First-principles data

According to DFT-PBEsol, Sn2GeSiO8 [Cmmm] has a bulk modulus K of 226 GPa.